DFT results

According to r2SCAN meta-GGA, Pt64B [Fm-3m] (spin-paired calculation) has an atomic volume of 15.2 Å³/atom.

According to HSE06 hybrid DFT, Cd(C4H3O2N2)Cl·H2O [P21/c] has a calculated band gap of 5.35 eV.